DFT results

Q: What does r²SCAN give for Ba<sub>2</sub>Mg<sub>3</sub>Sn<sub>2</sub> in Cmcm, #63?
A: The net magnetization is 0.00 μB/atom.

Task: estimate the r²SCAN result for ScGe<sub>3</sub>N<sub>5</sub> in P6<sub>3</sub>/m, #176.
Answer: atomic volume 13.3 Å^3/atom

Q: What does r2SCAN, Reuss's bound at 300 K give for Fe<sub>4</sub>Ni<sub>3</sub>PtSi<sub>16</sub> in P4/mmm, #123?
A: The B<sub>R</sub> (300 K, r2SCAN) is 178.2 GPa.

Q: What does r2SCAN+rVV10 give for MgSb<sub>2</sub>SiTe<sub>6</sub> in P-1, #2?
A: The D<sub>calc</sub> is 5.65 g/cm^3, the E<sub>hull</sub> (compound itself excluded from the hull) is 35 meV/atom, the E<sub>coh</sub> per atom is 3.00 eV atom⁻¹ and the DOS at E<sub>F</sub> is 0.35 per eV per atom.

Task: estimate the r²SCAN result for FeAlO3 in R3c.
Answer: maximal altermagnetic spin-splitting energy 0.18 eV and stabilization energy of the best altermagnetic state over the best non-altermagnetic state 66.6 meV per magnetic atom

Q: What does r2SCAN+rVV10 give for GeSe in R-3m, #166 (no spin)?
A: The formation enthalpy is -0.24 eV atom⁻¹.
In the lab, GeSe (Pnma) shows a formation enthalpy of -50.3 kJ/mol (298.15 K, fluorine combustion calorimetry).

Task: estimate the r²SCAN result for Y3InN4 in P3m1.
Answer: formation enthalpy -1.47 eV atom⁻¹

Task: estimate the r2SCAN+rVV10 result for As<sub>2</sub>O<sub>5</sub> in C2/c, #15.
Answer: net magnetization 0.00 μB/atom

Q: What does r2SCAN+rVV10 give for Ta<sub>2</sub>Mo<sub>2</sub>O<sub>11</sub> in R-3m, #166?
A: The theoretical energy gap is 3.10 eV.

Task: estimate the r2SCAN+rVV10 result for AgHf<sub>2</sub>Se<sub>4</sub> in P2/m, #10.
Answer: D<sub>calc</sub> 7.79 g/cm^3, E<sub>hull</sub> (compound itself excluded from the hull) 157 meV/atom, E<sub>coh</sub> per atom 5.07 eV atom⁻¹ and DOS at E<sub>F</sub> 0.36 per eV per atom

Q: What does r²SCAN give for BaNi<sub>2</sub>O<sub>2</sub> in I4<sub>1</sub>/amd, #141?
A: The G-modulus is 18 GPa and the Young's modulus E is 50 GPa.

Task: estimate the r2SCAN+U result for BaMnO<sub>3</sub> in Pm-3m, #221.
Answer: maximum local moment m<sub>max</sub> 2.60 Bohr magnetons, magnetisation μ<sub>0M</sub> 0.00 T and energy of the lowest non-ferromagnetic order relative to the ferromagnetic state -25.4 meV per magnetic atom
In experiments on BaMnO3 (hexagonal, P63/mmc), the ordered moment is 3 μB (for Mn, 1.8 K).